Relaxed structures from a DFT study of these cases:
- an N dangling bond (backed by two Si) with S in place of the N near the interface of Si3N4 on the polar faces of GaN
- an N dangling bond (backed by two Si) near the interface of Si3N4 on the polar faces of GaN

They can include metastable forms and reference structures, such as a clean host or a free molecule. Learned potentials proposed many of the starting structures, and made any amorphous part.

A periodic cell (Ga75H20N145SSi50, charge +1, net moment 1 μB), relaxed in r2SCAN:
291
Lattice="11.4786 0 0 -0.4415 11.4701 0 -0.2932 -0.2245 23.9293" pbc="T T T"
H 7.237 10.25 0.025
N 10.171 1.196 0.454
N 9.168 4.343 0.727
N 1.689 0.384 0.846
N 6.988 1.927 0.799
N 3.853 2.685 0.85
N 6.13 4.948 0.787
N -0.034 6.506 0.764
N 10.536 9.581 0.843
N 4.301 11.048 0.763
N 0.764 3.52 0.87
N 3.043 5.744 0.889
N 5.259 8.044 0.909
N 2.162 8.806 0.917
N 8.298 7.316 0.964
N 7.416 10.364 1.012
Ga 8.73 2.443 1.278
Ga 9.235 10.929 1.327
Ga 0.412 1.631 1.378
Ga 5.699 3.133 1.437
Ga 4.74 6.232 1.439
Ga 0.835 10.143 1.427
Ga 6.528 0.234 1.452
Ga 3.373 0.863 1.458
Ga 2.586 4.048 1.495
Ga 10.925 4.768 1.526
Ga 7.843 5.521 1.5
Ga 1.772 6.979 1.452
Ga 10.111 7.807 1.451
Ga 3.918 9.307 1.516
Ga 6.991 8.58 1.579
N 8.79 2.469 3.289
N 9.214 10.909 3.309
N 6.528 0.166 3.404
N 3.473 0.919 3.408
N 0.356 1.706 3.353
N 5.654 3.232 3.386
N 2.568 3.97 3.432
N 10.956 4.776 3.422
N 7.871 5.518 3.413
N 4.809 6.288 3.403
N 1.687 7.053 3.412
N 10.093 7.818 3.385
N 3.908 9.339 3.432
N 0.81 10.096 3.396
N 6.996 8.584 3.48
Ga 1.683 0.422 4.007
Ga 10.089 1.205 4.007
Ga 7.008 1.962 3.977
Ga 3.901 2.702 4.043
Ga 0.806 3.465 4.038
Ga 9.193 4.226 4.028
Ga 6.095 5.002 4.042
Ga 3.024 5.772 4.019
Ga 2.119 8.837 4.048
Ga 10.524 9.627 4.009
Ga 7.452 10.401 4.018
Ga -0.062 6.563 4.061
Ga 8.335 7.307 4.056
Ga 5.224 8.057 4.076
Ga 4.342 11.132 4.069
N 7.003 1.966 5.943
N 1.686 0.44 5.974
N 10.089 1.206 5.969
N 3.9 2.723 5.99
N 0.809 3.486 5.984
N 9.203 4.253 5.969
N 6.108 5.013 5.979
N 3.02 5.782 5.974
N -0.073 6.561 5.998
N 8.332 7.325 5.987
N 5.221 8.076 6.006
N 2.126 8.858 5.991
N 10.523 9.633 5.961
N 7.448 10.397 5.968
N 4.34 11.143 6.009
Ga 6.555 0.191 6.609
Ga 3.443 0.948 6.631
Ga 0.376 1.709 6.639
Ga 8.756 2.469 6.603
Ga 5.67 3.224 6.604
Ga 2.576 4.001 6.619
Ga 10.975 4.765 6.61
Ga 7.874 5.535 6.586
Ga 4.781 6.283 6.615
Ga 1.709 7.067 6.608
Ga 10.095 7.862 6.617
Ga 6.996 8.611 6.59
Ga 3.892 9.355 6.621
Ga 0.806 10.137 6.633
Ga 9.208 10.897 6.622
N 7.872 5.559 8.518
N 1.714 7.081 8.545
N 6.991 8.623 8.53
N 6.543 0.188 8.569
N 3.443 0.961 8.583
N 0.385 1.719 8.608
N 8.753 2.488 8.551
N 5.664 3.23 8.553
N 2.576 4.01 8.573
N 10.988 4.781 8.559
N 4.786 6.282 8.558
N 10.101 7.899 8.563
N 3.891 9.351 8.559
N 0.814 10.146 8.601
N 9.207 10.905 8.578
Ga 9.198 4.293 9.131
Ga -0.06 6.596 9.137
Ga 8.326 7.351 9.125
Ga 5.232 8.077 9.144
Ga 10.082 1.222 9.199
Ga 6.988 1.973 9.194
Ga 3.897 2.742 9.219
Ga 0.83 3.506 9.245
Ga 6.122 5.011 9.165
Ga 3.011 5.795 9.199
Ga 2.131 8.854 9.215
Ga 7.439 10.391 9.191
Ga 4.314 11.137 9.174
Ga 1.706 0.441 9.286
Ga 10.54 9.677 9.278
N 8.333 7.383 11.04
N 10.06 1.25 11.136
N 9.19 4.345 11.053
N 6.133 4.991 11.117
N 3.003 5.807 11.144
N -0.067 6.642 11.056
N 5.244 8.05 11.081
N 4.273 11.1 11.111
N 6.988 1.964 11.164
N 3.898 2.759 11.174
N 0.825 3.531 11.242
N 2.144 8.839 11.169
N 7.427 10.395 11.159
N 1.72 0.444 11.273
N 10.55 9.752 11.306
Ga 10.955 4.871 11.634
Ga 6.474 0.157 11.703
Ga 8.77 2.569 11.691
Ga 7.865 5.628 11.707
Ga 4.791 6.259 11.704
Ga 10.081 7.91 11.711
Ga 6.992 8.593 11.706
Ga 3.93 9.29 11.729
Ga 5.667 3.226 11.775
Ga 1.672 7.059 11.791
Ga 3.496 0.971 11.858
Ga 0.344 1.719 11.851
Ga 2.604 4.055 11.902
Ga 9.126 11.007 11.857
Ga 0.921 10.116 11.973
H 0.182 1.53 13.388
N 6.095 -0.018 13.534
H 3.838 1.156 13.451
N 8.938 2.967 13.544
N 10.782 5.218 13.562
N 8.068 5.786 13.627
N 4.998 6.118 13.608
N 9.979 7.845 13.611
N 6.973 8.293 13.608
N 1.393 7.163 13.715
N 4.059 8.702 13.73
N 2.961 4.267 13.774
N 9.026 0.012 13.909
N 5.582 3.158 13.873
N 1.561 9.867 13.908
H -0.023 4.561 13.985
H 6.556 3.4 14.09
Si 9.142 4.588 14.066
Si 8.393 7.422 14.138
H 4.274 9.646 14.091
Si -0.231 6.857 14.211
Si 5.485 7.621 14.194
H 0.398 2.689 14.412
Si 4.556 4.66 14.352
Si 2.367 8.39 14.424
Si 5.575 1.332 14.536
H 9.325 10.99 14.463
Si 6.966 11.18 14.584
Si 8.818 1.724 14.69
N 0.527 3.414 15.126
Si 2.167 3.885 15.216
Si 0.879 10.681 15.174
N 7.24 1.373 15.253
N 1.513 0.883 15.457
N 10.664 10.689 15.637
N 9.188 4.351 15.74
N 3.384 2.773 15.848
N 4.662 0.492 15.896
N 10.065 1.855 15.902
N 5.685 7.64 15.932
N 8.468 7.831 15.862
N 6.628 10.179 15.904
N -0.407 6.775 15.95
N 4.713 4.881 16.107
N 2.786 8.144 16.122
Si 10.587 3.469 16.157
Si -0.111 0.85 16.251
Si 3.013 1.212 16.27
H 9.025 5.152 16.33
N 1.956 5.253 16.308
Si 7.051 8.593 16.436
Si 4.338 7.998 16.842
N 1.301 10.154 16.812
Si 9.834 7.591 16.867
Si 5.34 10.925 16.873
H 6.447 2.109 17.037
Si 4.554 3.368 16.983
Si 0.488 5.715 17.024
Si 3.408 5.378 17.162
Si -0.347 10.243 17.254
Si 2.575 9.371 17.46
N 4.307 9.643 17.451
N 11.093 4.211 17.59
N 5.725 2.394 17.707
N 2.564 1.404 17.917
H 6.941 6.067 17.887
N 10.365 8.917 17.896
N -0.141 0.351 17.964
N 6.906 0.151 18.148
N 9.529 6.486 18.139
N 3.768 6.784 18.143
N 7.136 8.788 18.143
N 3.507 4.038 18.204
H 1.989 0.679 18.318
N 0.748 6.726 18.408
H 8.854 2.189 18.646
Si 8.067 6.01 18.841
Si 7.417 10.388 18.862
Si 2.698 2.76 18.958
Si 5.948 1.295 19.127
Si 10.169 3.914 19.085
Si 2.208 7.203 19.119
N 2.245 8.93 19.139
N 9.731 2.236 19.162
Si 10.777 6.563 19.346
Si 10.423 0.692 19.425
N 8.461 4.447 19.392
N 9.029 10.669 19.481
Si 10.184 9.313 19.59
Si 6.606 8.142 19.713
N 5.038 -0.058 19.926
N 1.382 3.097 20.042
Si 4.391 6.239 19.974
N 3.911 2.287 20.062
N -0.416 5.052 20.066
N 5.504 4.895 20.174
N 5.002 7.88 20.245
N 2.614 5.972 20.299
N 7.661 6.929 20.254
N 6.695 9.772 20.308
N 0.069 9.987 20.338
N 6.475 2.467 20.356
N 10.134 7.772 20.404
N 2.203 0.336 20.505
Si 7.212 4.006 20.463
Si 1.794 10.049 20.47
Si 1.195 4.753 20.707
Si 3.833 0.736 20.782
Si 4.968 3.343 20.759
Si 4.856 9.771 20.781
H -0.281 10.726 20.963
N 11.045 0.932 21.148
Si 1.184 1.607 21.077
Si 8.807 7.382 21.523
N 3.205 9.866 21.587
Si 7.32 10.105 21.919
N 8.403 0.292 22.131
S 0.494 7.921 22.114
N 7.376 4.257 22.2
N 8.288 8.771 22.307
N 4.54 3.622 22.402
N 0.763 4.877 22.409
N 9.513 5.979 22.445
N 5.576 10.142 22.391
H 7.6 0.833 22.473
N 4.121 0.927 22.463
Si 9.846 1.239 22.52
N 10.148 3.021 22.538
N 1.711 2.309 22.566
H 5.528 6.088 22.581
Si 8.963 4.338 22.894
Si -0.284 6.18 22.933
Si 4.081 10.804 22.944
Si 5.806 4.689 22.978
Si 3.457 2.384 23.063
Si 0.405 3.35 23.08
H 10.225 9.304 23.75
H 5.002 7.873 23.819
H 1.897 8.584 23.824
H 7.977 7.218 23.881

A periodic cell (Ga75H20N145SSi50, charge +2), relaxed in r2SCAN:
291
Lattice="11.4786 0 0 -0.4415 11.4701 0 -0.2932 -0.2245 23.9293" pbc="T T T"
H 7.221 10.253 0.026
N 10.17 1.194 0.457
N 9.158 4.334 0.736
N -0.044 6.531 0.714
N 1.684 0.389 0.828
N 6.984 1.921 0.793
N 3.852 2.684 0.848
N 6.121 4.943 0.786
N 10.527 9.584 0.831
N 4.293 11.046 0.761
N 0.761 3.526 0.87
N 3.04 5.741 0.866
N 5.248 8.042 0.902
N 2.141 8.803 0.853
N 8.284 7.312 0.969
N 7.41 10.362 1.012
Ga 8.72 2.434 1.298
Ga 9.226 10.93 1.338
Ga 0.41 1.631 1.386
Ga 5.697 3.127 1.444
Ga 4.732 6.23 1.44
Ga 1.772 6.978 1.429
Ga 0.828 10.149 1.415
Ga 6.522 0.233 1.461
Ga 3.366 0.864 1.46
Ga 2.587 4.05 1.497
Ga 10.919 4.771 1.522
Ga 7.829 5.517 1.51
Ga 10.094 7.816 1.451
Ga 3.9 9.302 1.504
Ga 6.976 8.581 1.586
N 8.785 2.468 3.294
N 9.209 10.91 3.31
N 6.522 0.166 3.406
N 3.467 0.919 3.404
N 0.352 1.708 3.352
N 5.651 3.23 3.387
N 2.564 3.973 3.428
N 10.952 4.782 3.411
N 7.865 5.517 3.415
N 4.802 6.287 3.398
N 1.68 7.056 3.386
N 10.087 7.819 3.377
N 3.897 9.337 3.417
N 0.805 10.096 3.379
N 6.989 8.584 3.481
Ga 1.679 0.421 4.009
Ga 10.087 1.205 4.014
Ga 7.002 1.961 3.988
Ga 3.896 2.702 4.046
Ga 0.803 3.468 4.037
Ga 9.189 4.228 4.031
Ga 6.088 5.001 4.047
Ga 3.017 5.776 4.018
Ga 2.112 8.837 4.043
Ga 10.522 9.629 4.009
Ga 7.446 10.401 4.024
Ga -0.065 6.568 4.057
Ga 8.329 7.307 4.059
Ga 5.214 8.057 4.075
Ga 4.334 11.129 4.067
N 7 1.967 5.947
N 1.683 0.44 5.972
N 10.088 1.207 5.97
N 3.897 2.724 5.989
N 0.806 3.489 5.98
N 9.202 4.254 5.967
N 6.104 5.015 5.98
N 3.015 5.786 5.969
N -0.075 6.563 5.991
N 8.33 7.326 5.986
N 5.217 8.078 6.002
N 2.122 8.858 5.984
N 10.522 9.634 5.958
N 7.446 10.398 5.969
N 4.336 11.142 6.006
Ga 6.551 0.19 6.611
Ga 3.441 0.949 6.631
Ga 0.374 1.711 6.641
Ga 8.755 2.471 6.606
Ga 5.667 3.226 6.607
Ga 2.573 4.004 6.618
Ga 10.972 4.768 6.611
Ga 7.872 5.536 6.588
Ga 4.777 6.285 6.616
Ga 1.705 7.069 6.609
Ga 10.093 7.863 6.617
Ga 6.992 8.611 6.591
Ga 3.888 9.355 6.622
Ga 0.804 10.137 6.635
Ga 9.207 10.897 6.623
N 7.872 5.561 8.519
N 1.712 7.083 8.546
N 6.99 8.623 8.53
N 6.543 0.189 8.57
N 3.442 0.963 8.583
N 0.385 1.721 8.608
N 8.753 2.49 8.553
N 5.664 3.232 8.555
N 2.575 4.012 8.572
N 10.987 4.784 8.559
N 4.784 6.285 8.559
N 10.101 7.9 8.563
N 3.89 9.352 8.559
N 0.815 10.148 8.603
N 9.208 10.906 8.579
Ga 9.198 4.296 9.133
Ga -0.06 6.598 9.139
Ga 8.326 7.352 9.127
Ga 5.232 8.079 9.145
Ga 10.083 1.224 9.2
Ga 6.989 1.974 9.195
Ga 3.896 2.745 9.217
Ga 0.829 3.508 9.244
Ga 6.122 5.014 9.164
Ga 3.01 5.797 9.199
Ga 2.131 8.856 9.218
Ga 7.439 10.391 9.19
Ga 4.313 11.138 9.172
Ga 1.706 0.444 9.288
Ga 10.54 9.678 9.278
N 8.336 7.386 11.045
N 10.064 1.252 11.138
N 9.191 4.347 11.057
N 6.135 4.995 11.117
N 3.004 5.81 11.144
N -0.066 6.645 11.06
N 5.248 8.053 11.085
N 4.274 11.102 11.111
N 6.991 1.965 11.166
N 3.9 2.762 11.175
N 0.825 3.534 11.243
N 2.146 8.841 11.174
N 7.431 10.396 11.159
N 1.725 0.448 11.281
N 10.553 9.754 11.308
Ga 10.956 4.874 11.635
Ga 6.478 0.156 11.698
Ga 8.772 2.57 11.693
Ga 7.866 5.63 11.708
Ga 4.793 6.262 11.701
Ga 10.084 7.913 11.714
Ga 6.997 8.597 11.71
Ga 3.933 9.292 11.729
Ga 3.503 0.976 11.849
Ga 5.671 3.23 11.771
Ga 1.674 7.06 11.793
Ga 0.345 1.724 11.853
Ga 2.604 4.058 11.897
Ga 9.129 11.009 11.851
Ga 0.922 10.118 11.972
H 0.182 1.541 13.392
N 6.094 -0.034 13.528
H 3.89 1.173 13.46
N 8.943 2.967 13.548
N 10.785 5.22 13.569
N 8.071 5.788 13.632
N 5.001 6.12 13.608
N 9.984 7.849 13.62
N 6.982 8.297 13.619
N 1.397 7.161 13.723
N 4.063 8.702 13.737
N 2.962 4.266 13.773
N 9.026 0.015 13.912
N 5.584 3.161 13.867
N 1.562 9.865 13.917
H -0.018 4.563 13.984
H 6.557 3.397 14.091
Si 9.143 4.587 14.065
Si 8.4 7.421 14.143
H 4.279 9.649 14.09
Si -0.228 6.859 14.214
Si 5.491 7.62 14.194
Si 4.561 4.659 14.343
H 0.394 2.689 14.417
Si 2.373 8.389 14.424
Si 5.553 1.323 14.51
H 9.32 10.986 14.46
Si 6.963 11.18 14.578
Si 8.81 1.722 14.691
N 0.528 3.41 15.137
N 7.227 1.371 15.243
Si 2.17 3.881 15.211
Si 0.875 10.672 15.18
N 1.504 0.875 15.462
N 9.188 4.353 15.744
N 10.66 10.677 15.66
N 3.383 2.769 15.847
N 4.656 0.483 15.892
N 10.057 1.854 15.915
N 5.696 7.636 15.937
N 8.48 7.828 15.88
N 6.633 10.182 15.904
N -0.402 6.78 15.966
N 4.72 4.878 16.102
N 2.792 8.141 16.13
Si 10.585 3.468 16.159
Si -0.117 0.848 16.254
Si 3.011 1.207 16.264
H 9.02 5.164 16.318
N 1.965 5.251 16.307
Si 7.057 8.598 16.432
Si 4.349 7.999 16.841
N 1.304 10.151 16.823
Si 9.846 7.598 16.882
Si 5.341 10.927 16.864
H 6.444 2.099 17.023
Si 4.56 3.364 16.973
Si 0.501 5.712 17.018
Si 3.419 5.376 17.155
Si -0.337 10.247 17.271
Si 2.587 9.371 17.456
N 4.317 9.641 17.457
N 11.087 4.22 17.595
N 5.728 2.389 17.698
N 2.563 1.401 17.912
H 6.968 6.081 17.895
N 10.385 8.915 17.944
N -0.139 0.352 17.979
N 6.908 0.154 18.148
N 3.782 6.78 18.148
N 7.149 8.798 18.143
N 3.517 4.04 18.202
N 9.552 6.534 18.204
H 1.978 0.682 18.311
N 0.777 6.716 18.413
H 8.87 2.185 18.615
Si 2.711 2.757 18.945
Si 8.086 6.009 18.853
Si 7.416 10.397 18.862
Si 5.943 1.295 19.118
Si 10.176 3.906 19.087
Si 2.239 7.203 19.117
N 2.251 8.931 19.142
N 9.725 2.236 19.167
Si 10.829 6.524 19.345
Si 10.428 0.705 19.435
N 8.473 4.452 19.406
N 9.033 10.674 19.501
Si 10.204 9.36 19.605
Si 6.619 8.16 19.704
N 5.037 -0.073 19.927
N 3.936 2.283 20.039
N 1.405 3.096 20.044
Si 4.411 6.232 19.971
N -0.4 5.031 20.08
N 5.526 4.894 20.169
N 7.719 6.975 20.241
N 5.025 7.871 20.248
N 2.629 5.979 20.315
N 6.704 9.779 20.313
N 6.481 2.455 20.351
N 0.087 9.999 20.371
N 2.216 0.344 20.501
Si 7.22 3.985 20.463
Si 1.826 10.065 20.463
N 10.307 7.748 20.567
Si 1.223 4.743 20.709
Si 3.846 0.747 20.776
Si 4.977 3.342 20.753
Si 4.859 9.767 20.784
H -0.254 10.764 20.978
Si 1.194 1.612 21.078
N 11.055 0.933 21.15
Si 8.755 7.351 21.575
N 3.199 9.842 21.599
S 0.157 7.886 21.806
Si 7.317 10.113 21.926
N 8.407 0.289 22.139
N 7.357 4.225 22.202
N 8.301 8.775 22.31
N 4.528 3.623 22.389
N 0.761 4.886 22.409
N 9.45 5.937 22.444
N 5.575 10.137 22.392
H 7.609 0.828 22.501
N 4.123 0.927 22.457
Si 9.85 1.233 22.537
N 10.145 3.016 22.539
N 1.712 2.316 22.564
H 5.535 6.08 22.575
Si 8.929 4.291 22.911
Si -0.36 6.118 22.909
Si 4.08 10.805 22.95
Si 5.794 4.679 22.981
Si 3.459 2.382 23.065
Si 0.407 3.348 23.086
H 10.185 9.318 23.739
H 4.996 7.867 23.813
H 1.926 8.612 23.765
H 7.948 7.206 23.888

A periodic cell (Ga75H20N145SSi50, charge +4), relaxed in r2SCAN:
291
Lattice="11.4786 0 0 -0.4415 11.4701 0 -0.2932 -0.2245 23.9293" pbc="T T T"
H 7.206 10.251 0.022
N 10.162 1.193 0.454
N 9.15 4.333 0.735
N -0.051 6.533 0.713
N 6.973 1.924 0.819
N 3.844 2.685 0.846
N 6.11 4.944 0.78
N 2.134 8.803 0.846
N 10.517 9.584 0.822
N 4.283 11.047 0.758
N 1.675 0.4 0.9
N 0.749 3.527 0.871
N 3.027 5.739 0.923
N 5.239 8.044 0.895
N 8.273 7.311 0.962
N 7.4 10.361 1.006
Ga 8.72 2.438 1.297
Ga 9.214 10.928 1.335
Ga 0.373 1.652 1.399
Ga 5.684 3.14 1.448
Ga 4.747 6.237 1.441
Ga 1.74 6.993 1.438
Ga 10.079 7.816 1.447
Ga 0.81 10.126 1.413
Ga 6.515 0.222 1.463
Ga 3.389 0.87 1.469
Ga 2.566 4.023 1.504
Ga 10.906 4.777 1.523
Ga 7.824 5.518 1.507
Ga 3.894 9.302 1.503
Ga 6.97 8.581 1.582
N 8.776 2.467 3.29
N 9.201 10.91 3.305
N 6.515 0.167 3.404
N 3.457 0.92 3.407
N 0.344 1.708 3.357
N 5.643 3.23 3.389
N 2.556 3.976 3.43
N 10.944 4.783 3.41
N 7.856 5.517 3.411
N 4.79 6.287 3.393
N 1.673 7.057 3.387
N 10.079 7.82 3.371
N 3.889 9.338 3.414
N 0.799 10.101 3.373
N 6.98 8.584 3.476
Ga 1.67 0.422 4.016
Ga 10.073 1.202 4.015
Ga 6.996 1.96 3.99
Ga 3.891 2.704 4.05
Ga 0.79 3.472 4.043
Ga 9.179 4.229 4.031
Ga 6.083 5.003 4.047
Ga 3.01 5.778 4.025
Ga 2.108 8.84 4.044
Ga 10.509 9.627 4.006
Ga 7.44 10.398 4.023
Ga -0.078 6.568 4.058
Ga 8.321 7.307 4.056
Ga 5.209 8.061 4.073
Ga 4.33 11.126 4.069
N 6.993 1.968 5.946
N 1.677 0.44 5.974
N 10.081 1.208 5.967
N 3.888 2.724 5.99
N 0.8 3.488 5.981
N 9.195 4.254 5.965
N 6.095 5.016 5.977
N 3.007 5.786 5.97
N -0.082 6.563 5.99
N 8.323 7.327 5.982
N 5.208 8.078 5.999
N 2.113 8.859 5.982
N 10.517 9.634 5.953
N 7.439 10.398 5.966
N 4.328 11.143 6.005
Ga 6.547 0.19 6.61
Ga 3.434 0.947 6.633
Ga 0.367 1.71 6.642
Ga 8.749 2.472 6.605
Ga 5.662 3.227 6.606
Ga 2.566 4.005 6.622
Ga 10.964 4.769 6.61
Ga 7.866 5.537 6.584
Ga 4.77 6.286 6.617
Ga 1.696 7.069 6.61
Ga 10.085 7.863 6.614
Ga 6.986 8.611 6.587
Ga 3.88 9.354 6.619
Ga 0.795 10.136 6.637
Ga 9.2 10.897 6.62
N 7.866 5.561 8.516
N 1.707 7.082 8.546
N 6.984 8.622 8.525
N 6.537 0.188 8.568
N 3.437 0.963 8.587
N 0.381 1.721 8.609
N 8.748 2.489 8.551
N 5.657 3.232 8.554
N 2.57 4.012 8.575
N 10.982 4.782 8.558
N 4.778 6.285 8.559
N 10.095 7.9 8.559
N 3.883 9.352 8.557
N 0.809 10.149 8.603
N 9.204 10.907 8.574
Ga 9.191 4.295 9.128
Ga -0.068 6.598 9.136
Ga 8.32 7.353 9.121
Ga 5.228 8.079 9.141
Ga 10.077 1.223 9.197
Ga 6.984 1.973 9.188
Ga 3.892 2.746 9.216
Ga 0.821 3.507 9.243
Ga 6.117 5.014 9.159
Ga 3.005 5.798 9.197
Ga 2.124 8.855 9.215
Ga 7.436 10.389 9.182
Ga 4.311 11.136 9.168
Ga 1.699 0.444 9.288
Ga 10.534 9.677 9.274
N 8.331 7.385 11.04
N 10.061 1.252 11.136
N 9.187 4.346 11.053
N 6.133 4.994 11.115
N -0.071 6.643 11.057
N 5.243 8.052 11.082
N 4.271 11.099 11.112
N 6.987 1.964 11.161
N 3.898 2.761 11.182
N 0.823 3.533 11.246
N 3.003 5.808 11.151
N 2.141 8.838 11.172
N 7.43 10.393 11.151
N 1.722 0.447 11.286
N 10.548 9.751 11.306
Ga 10.949 4.873 11.631
Ga 6.482 0.153 11.681
Ga 8.768 2.569 11.686
Ga 7.864 5.63 11.696
Ga 4.795 6.261 11.693
Ga 10.078 7.911 11.706
Ga 6.993 8.597 11.704
Ga 3.926 9.287 11.725
Ga 3.502 0.971 11.839
Ga 5.674 3.229 11.764
Ga 1.665 7.059 11.787
Ga 9.126 11.007 11.846
Ga 0.339 1.722 11.855
Ga 2.601 4.053 11.885
Ga 0.914 10.114 11.967
H 0.174 1.543 13.396
N 6.104 -0.037 13.515
H 3.926 1.185 13.465
N 8.925 2.967 13.544
N 10.77 5.218 13.565
N 8.061 5.794 13.627
N 5.006 6.116 13.608
N 9.975 7.838 13.614
N 6.974 8.303 13.617
N 1.395 7.144 13.723
N 4.054 8.694 13.736
N 2.978 4.276 13.789
N 9.025 0.008 13.907
N 5.588 3.159 13.873
N 1.545 9.846 13.915
H -0.037 4.555 13.979
H 6.567 3.38 14.088
Si 9.132 4.583 14.065
Si 8.39 7.43 14.147
H 4.265 9.64 14.095
Si -0.238 6.849 14.216
Si 5.486 7.63 14.198
H 0.394 2.693 14.418
Si 4.595 4.653 14.36
Si 2.367 8.38 14.428
Si 5.537 1.312 14.491
H 9.323 10.983 14.454
Si 6.966 11.163 14.575
Si 8.809 1.716 14.68
N 0.519 3.418 15.135
N 7.218 1.357 15.225
Si 2.147 3.905 15.232
Si 0.862 10.663 15.178
N 1.498 0.87 15.452
N 9.175 4.355 15.743
N 10.649 10.675 15.658
N 3.36 2.785 15.844
N 4.648 0.49 15.879
N 10.05 1.856 15.907
N 5.69 7.634 15.938
N 8.474 7.829 15.88
N 6.622 10.176 15.901
N -0.409 6.779 15.965
N 4.727 4.877 16.11
N 2.787 8.137 16.131
Si -0.13 0.844 16.248
Si 3.004 1.204 16.247
Si 10.571 3.471 16.161
H 9.005 5.166 16.317
N 1.962 5.265 16.314
Si 7.051 8.595 16.438
Si 4.343 8.002 16.843
N 1.294 10.148 16.818
Si 9.84 7.597 16.886
Si 5.337 10.93 16.863
H 6.441 2.095 17.025
Si 4.562 3.367 16.978
Si 0.49 5.716 17.026
Si 3.42 5.383 17.163
Si -0.346 10.245 17.27
N 4.305 9.649 17.447
Si 2.576 9.373 17.456
N 11.084 4.22 17.596
N 5.716 2.376 17.694
N 2.554 1.407 17.898
H 6.963 6.081 17.897
N 10.378 8.913 17.943
N -0.14 0.355 17.975
N 6.9 0.154 18.145
N 7.14 8.797 18.145
N 3.51 4.035 18.195
N 9.549 6.531 18.206
N 3.781 6.783 18.151
H 1.906 0.715 18.252
N 0.772 6.718 18.418
H 8.858 2.187 18.627
Si 2.708 2.752 18.947
Si 8.082 6.009 18.855
Si 7.41 10.396 18.863
Si 5.932 1.288 19.124
Si 10.17 3.906 19.09
Si 2.235 7.204 19.12
N 2.248 8.931 19.141
N 9.721 2.236 19.167
Si 10.42 0.703 19.431
N 8.471 4.452 19.41
Si 10.824 6.523 19.351
N 9.028 10.674 19.496
Si 10.197 9.359 19.605
Si 6.616 8.16 19.707
N 5.034 -0.082 19.929
N 3.945 2.272 20.023
Si 4.41 6.235 19.979
N 1.414 3.094 20.056
N -0.398 5.028 20.085
N 5.521 4.892 20.168
N 7.715 6.975 20.244
N 2.628 5.977 20.316
N 5.021 7.873 20.252
N 6.7 9.779 20.314
N 6.479 2.453 20.35
N 0.081 9.998 20.369
N 2.211 0.344 20.493
Si 7.216 3.983 20.462
Si 1.819 10.064 20.459
N 10.302 7.748 20.569
Si 4.973 3.34 20.749
Si 1.226 4.745 20.71
Si 3.842 0.74 20.772
Si 4.855 9.758 20.786
H -0.261 10.761 20.976
N 11.049 0.931 21.149
Si 1.187 1.605 21.076
Si 8.751 7.354 21.576
N 3.191 9.842 21.601
S 0.156 7.884 21.802
Si 7.313 10.112 21.926
N 8.4 0.292 22.13
N 7.348 4.223 22.204
N 8.302 8.779 22.315
H 7.59 0.848 22.429
N 4.513 3.623 22.385
N 0.769 4.884 22.418
N 9.447 5.936 22.445
N 5.571 10.133 22.395
N 4.115 0.925 22.456
Si 9.841 1.235 22.526
N 10.139 3.018 22.538
N 1.697 2.295 22.578
H 5.521 6.082 22.572
Si 8.921 4.294 22.908
Si -0.363 6.118 22.905
Si 4.076 10.8 22.943
Si 5.786 4.681 22.973
Si 3.453 2.378 23.06
Si 0.393 3.343 23.084
H 10.167 9.314 23.73
H 4.99 7.872 23.805
H 1.917 8.608 23.756
H 7.936 7.207 23.881
